First-principles data

formula	symmetry	case	functional	Al Bader charge q (ground state) [e]	Al Bader charge variation ΔQ with respect to the perfect lattice [e]
zinc-blende AlAs	F-43m	O on As's site next to interstitial H, charge 0, atom: Al with 1 H at 1.87 Å, 1 O at 1.96 Å and 3 As at 2.55 to 2.59 Å, 1.9 Å from the defect	r²SCAN	2.12	0.13
alpha-Al2O3	R-3c	Ca on Al's site next to Cl on O's site, charge 0, atom: Al with 5 O at 1.78 to 2.01 Å and 1 Cl at 2.13 Å, 2.1 Å from the defect	r²SCAN	2.49	-0.02